CrRu3Si2(10-12) in No. 164 was studied in DFT-r2SCAN, where its work function Φ equals 4.67 eV. CuSiO3 in No. 2 was studied in r2SCAN+U, where its B_0 equals 98 GPa. Sr3YScAs4 in No. 129 was studied in DFT-r2SCAN, where its density equals 4.58 g/cm3, its ΔE vs. competing phases equals 339 meV/atom and its cohesive energy (E_coh) equals 3.97 eV/atom. TiTa3O8 in No. 71 was studied in DFT-PBEsol, where its E_form equals -2.79 eV/atom. Within DFT-r2SCAN, SiO2 in No. 87 is found to have a B_0 of 195 GPa. In the lab, SiO2 (amorphous, fused quartz) shows a bulk modulus of 36.9 GPa (293 K). AgVF7 in No. 74 was studied in DFT-r2SCAN, where its density equals 3.45 g/cm3, its ΔE vs. competing phases equals 22 meV/atom and its cohesive energy (E_coh) equals 3.90 eV/atom. Within DFT-r2SCAN, YCo4Al in No. 65 is found to have a density of 6.68 g/cm3, a ΔE vs. competing phases of 31 meV/atom, a cohesive energy (E_coh) of 4.67 eV/atom and a DOS at the Fermi level of 0.52 per eV per atom. Within DFT-r2SCAN, TaV2In in No. 65 is found to have a magnetic moment of 0.00 Bohr magnetons per atom. BaCu3Ga5 in Imm2 was studied in DFT-r2SCAN, where its density equals 6.94 g/cm3, its cohesive energy (E_coh) equals 3.27 eV/atom and its DOS at the Fermi level equals 0.288 per eV per atom. Y2RuO6 in No. 13 was studied in r2SCAN+rVV10, where its magnetic moment equals 0.00 Bohr magnetons per atom. InHfSbS5 in Pnma was studied in r2SCAN+rVV10, where its E_form equals -0.96 eV/atom. GeSb2Se6 in No. 8 was studied in r2SCAN+rVV10, where its cell volume per atom equals 27.2 Å³/atom. hexagonal Laves phase NbFe2(10-10) was studied in DFT-r2SCAN, where its work function Φ equals 4.20 eV. BaMn3Se4 in No. 40 was studied in DFT-r2SCAN, where its magnetic moment equals 0.00 Bohr magnetons per atom. AlNbMoO7 in No. 1 was studied in r2SCAN+rVV10, where its calculated smallest direct band-gap energy E_g,dir equals 1.93 eV. Within r2SCAN+U+V, MgScCl4 in No. 164 (element: Sc) is found to have an average U value from linear response theory with r²SCAN of 4.19 eV and a metal–ligand ⟨V⟩ (LR, r2SCAN) of 0.29 eV.